Calculated properties

crystal  space group  system  functional  remark  result
NbVF6  #225  hafnium incorporated on the niobium sublattice (Hf_Nb), 1 in 4  PBEsol+DMFT  not the ground state  largest lasting magnetic moment of any d shell in the paramagnetic regime 2.956 μB; instantaneous d-shell moment (maximum over sites) 3.001 μB
Au5Ag5Al2  #12  mercury incorporated on the aluminum sublattice (Hg_Al), 1 in 6  r2SCAN+rVV10  -  DOS near EF (about ±0.4 eV) 0.262 states/eV per atom
Cs2GeSe4  #2  neutral cesium vacancy (V_Cs) (site 2 of 2), 28-atom cell, from the pure elements  WC  doubtful: it includes the strain energy of another functional's geometry  formation energy 3.91 eV
VW2Si6(110) slab  #139  4.5 Å film  HSE06  -  DOS near EF (about ±0.2 eV) 0.407 states/eV per atom
HfPd5Al  #123  gold incorporated on the palladium sublattice (Au_Pd) (12-fold site), 1 in 20  PET-MAD-S 1.6 (machine-learned potential)  -  ΔE_sub 0.45 eV
PdNi3GeSi(11-20) slab  #156  7.9 Å film  vdW-DF-cx  doubtful: it includes the strain energy of another functional's geometry  E_surf 1.80 J m⁻²
YIrGa  Pnma  Ti substituting for Y, 1 in 8  LDA  doubtful: it includes the strain energy of another functional's geometry  ΔE_sub 1.06 eV
Ga2Al5P7  Imm2  neutral Al vacancy (site 3 of 3), 28-atom cell, from the pure elements  MACE-MPA-0+D3(BJ) (machine-learned potential)  -  formation energy 3.87 eV
Cu2ZnCl4(101) slab  #121  9.5 Å film  HSE06  -  EA 3.26 eV
ScIn2S4  #74  neutral scandium vacancy (V_Sc), 28-atom cell  r²SCAN  -  DOS near EF (about ±0.4 eV) 0.190 states/eV per atom
In2Ga2STe5(010) slab  #8  4.2 Å film  HISS  -  EA 4.08 eV
Sn2Ge3  #8  bismuth incorporated on the tin sublattice (Bi_Sn) (site 1 of 4), 1 in 12  SOGGA  doubtful: it includes the strain energy of another functional's geometry  ΔE_sub 0.87 eV
BaRu2As2  -  slab cut parallel to the (101) plane, about 8 Å thick (on the ordered crystal's own axes)  GGA-PBEsol  -  vacuum work function 4.23 eV
SrLa4Ag5  P4/mmm  (110) surface, 5.3 Å film  r²SCAN  doubtful: the cells may differ in a second way, such as a distortion that only some of them made, so their differences needn't come from the stated change  E_surf 0.76 J m⁻²
Ti5WRu6(001) slab  #71  12.9 Å film  GGA-PBEsol  -  theoretical energy gap 0.00 eV
TiPt2Se3Te3  #156  -  PBEsol+DMFT  -  largest lasting magnetic moment of any d shell in the paramagnetic regime 0.413 μB; instantaneous d-shell moment (maximum over sites) 1.509 μB